Compound & Symmetry & Case & Theory & Remark & Result \\
\hline
4H-SiC & #186 & Ga at the Si position paired with Be at the Si position (GaSi–BeSi), 4H polytype, charge -1, on the Si site with 4 C at 1.89 to 1.90 Å, atom: C with 2 Si at 1.83 Å, 1 Be at 1.84 Å and 1 Ga at 2.06 Å, 1.8 Å from the defect & HSE06 ΔSCF on r2SCAN geometries & such values missed their lab check; the ground state's spin is unsure; less sure, as charge may have moved towards the hole & ΔE$_B$(C 1s) relative to the same site in the perfect lattice -1.08 eV; C 1s XPS chemical shift vs. the mean of all carbon sites in the defect-free crystal -1.06 eV \\
bare Pt(111) slab & - & C atom (in C2H4; bonded to 2 H and C, and to Pt of the surface; one of 2 alike) of the adsorbed product of the step Et* → CH2=CH2* + H* (earlier: Et is adsorbed alone), adsorbed at a surface density of 0.94 × 10¹⁴ per cm² & RPBE ΔSCF on r2SCAN+rVV10 geometries & not checked against measurements; the program warned about the relaxation's electronic state; the product may have lower forms & work-function-corrected C 1s BE shift (adsorbate-free surface Φ added) relative to C bonded to 3 H and C in gas-phase C$_2$H$_6$ -1.80 eV \\
pristine (-111) facet of m-ZrO$_2$ & - & C atom (bonded to 2 H, C and Al; C-C 1.54 Å, C-Al 1.98 Å) of intact adsorbed AlEt3, adsorbed at a surface density of 0.75 × 10¹⁴ per cm² & r2SCAN ΔSCF on r2SCAN+rVV10 geometries & not checked against measurements & C 1s binding energy shift relative to C bonded to 2 H, C and Al in gas-phase triethylaluminum -1.37 eV; C 1s initial-state shift vs. C bonded to 2 H, C and Al in gas-phase AlEt3 -0.43 eV; ΔE$_{FS}$, final-state C 1s shift relative to C with 2 H, C and Al neighbours in free triethylaluminium -0.94 eV \\
amorphous InGaZnO4 with 6.9 OH per nm² & - & C atom (in C8H19N2Ta; bonded to N and 3 C) of the adsorbed product of the step O-H* + O-Ta(NtBu)(NEt2)2* → (O)2Ta(NtBu)(NEt2)* + HNEt2 (earlier: Ta(NtBu)(NEt2)3 binds at O-H and loses NEt2 as HNEt2), coverage 0.86 per nm² & HSE06 ΔSCF on r2SCAN+rVV10 geometries & not checked against measurements; one small patch, and a learned potential made the glass; the surface is metastable, as it has a lower form; the product may have lower forms & core-level C 1s binding-energy shift (relative to C bonded to N and 3 C in gaseous Ta(NtBu)(NEt2)3) -0.74 eV \\